Calculated properties

Calculations on a Ga atom (bonded to 4 O; 2.96 Å from the defect) at an O vacancy holding one H (charge -1; as H on metal; the missing O was bonded to 3 In and 1 Ga; nearest metals In at 1.6 Å, In at 1.8 Å, In at 2.2 Å, Zn at 3.5 Å and Ga at 3.6 Å) in InGaZnO₄ with an amorphous structure with r2SCAN (remark: not checked against measurements; a learned potential made the glass; metals trap two of the electrons, and in HSE06 such forms are almost never as stable as charge +1; without the cell's charged background, about 0.2 eV higher per unit of positive charge; with the core hole its sign may differ) yield a Ga 1s binding energy shift without final-state effects, relative to the Ga average in the defect-free film of -0.28 eV and an initial-state Ga 1s core-level binding energy shift relative to the same atom in the defect-free structure of -0.10 eV.